- KSrSb (P63/mmc): DFT-PBEsol cell volume per atom 34.2 Å³ per atom